Calculated properties

[PBEsol + non-self-consistent spin-orbit coupling on rescaled r²SCAN geometries] CoSi [P213], free-standing 1.75 nm thick (100) film, 32 atomic layers, both faces Co/Si-terminated and cut 0.87 Å above the next Co/Si layer, 300 K, current along the more conductive in-plane <100> axis (remark: not checked against measurements; functionals differ widely on its moments): ballistic conductance normalised to width = 5.61 G₀/nm, Sharvin conductance per unit cross section GSh/A = 0.248 ×10¹⁵ S/m², specific ballistic conductance (G/A) divided by its bulk value = 3.34, ratio of electrical conductivity to that of the bulk for a common constant relaxation time = 2.83
[hybrid DFT (HSE06)] InAs, substitutional copper impurity at the indium site (Cu_In) (remark: this charge state isn't settled): minimum Cu–As interatomic distance in charge state -1 = 2.40 Å, distance of the Cu atom from the lattice site, charge -1 = 0.04 Å